Computed values

We ran PBEsol on Ge diffusion along the Σ5 (210)[001] symmetric tilt grain boundary in fcc Ir (remark: the same calculation in r2SCAN missed its lab check) and found that its energy of the segregated solute minus that at its most stable site in bulk Ir is -1.26 eV.